DFT results

PtS4Sn (space group P2/m)
functional: rev-vdW-DF2
calculated energy band gap: 0.73 eV